Computed values

compound, space group, system, functional, mean distance to the nearest neighbour [Å], shortest distance from Ti to its first shell of neighbours [Å], longest distance from Ti to its first shell of neighbours [Å]
TiNb2Mo3N6 (titanium niobium molybdenum nitride), P3m1, +2.25% shear strain between [11-20] and [1-100], r2SCAN, 2.170, 2.111, 2.147